We ran PBEsol on Ba_{Ce} in Ce1 La1 Ru4 (space group F-43m) (1/4 substitution) (remark: doubtful) and found that its substitution energy is 2.3 eV.

Measurements on Cr (Im-3m) find a = 2.884 Å (293 K) and a density of 7.19 g/cm³ (at STP). We ran PBEsol on elemental chromium (space group Im-3m) and found that its lattice constant a is 2.816 Å, its density is 7.734 g/cm³, its mean distance to the nearest neighbour is 2.439 Å and its shortest distance between two atoms is 2.439 Å.

When As_{i}^0 in cadmium metaarsenate (space group P-31m) (cell size N_atoms = 27) is calculated with PBE, the theoretical widest gap near the Fermi level is 0.871 eV and the theoretical gap between filled and empty levels is 0.000 eV.

We ran PBE on Ag_{Au}^0 in Ag1 Au1 (space group R-3m) (supercell of 32 atoms, under silver-rich conditions) (remark: doubtful) and found that its formation energy is -0.1 eV.